Calculated properties

At the revTPSS level, PtIr5Mo2 in Amm2, #38 (remark: doubtful: it includes the strain energy of another functional's geometry) shows an energy of mixing ΔE_mix (reference states: MoIr3 and MoPt3, both in space group P63/mmc) of 29.81 meV atom⁻¹.